DFT results

Task: estimate the DFT (r2SCAN) result for indium in aluminum at 700 K.
Answer: intergranular segregation free energy -0.466 eV, E_seg,min -0.772 eV and volume misfit of the solute atom 9.986 Å3

Q: What does DFT (r2SCAN) give for N in Ag at 400 K?
A: The intergranular segregation free energy is -0.330 eV, the E_seg,min is -0.578 eV and the volume misfit of the solute atom is 11.376 Å3.

Q: What does DFT (r2SCAN) give for W in hcp Co at 400 K?
A: The intergranular segregation free energy is -0.083 eV, the E_seg,min is -0.182 eV and the volume misfit of the solute atom is 4.614 Å3.

Q: What does DFT (r2SCAN) give for magnesium in rhodium at 600 K?
A: The intergranular segregation free energy is -0.333 eV, the E_seg,min is -0.472 eV and the volume misfit of the solute atom is 1.593 Å3.

Q: What does DFT (r2SCAN) give for zirconium in gold at 450 K?
A: The intergranular segregation free energy is -0.212 eV, the E_seg,min is -0.258 eV and the volume misfit of the solute atom is 3.695 Å3.

Q: What does DFT (r2SCAN) give for yttrium in nickel at 550 K?
A: The intergranular segregation free energy is -1.671 eV, the E_seg,min is -1.848 eV and the volume misfit of the solute atom is 13.609 Å3.

Task: estimate the DFT (r2SCAN) result for K in Ag at 550 K.
Answer: intergranular segregation free energy -0.802 eV, E_seg,min -0.980 eV and volume misfit of the solute atom 15.144 Å3

Task: estimate the DFT (r2SCAN) result for Au in Ni at 400 K.
Answer: intergranular segregation free energy -0.609 eV, E_seg,min -0.970 eV and volume misfit of the solute atom 7.645 Å3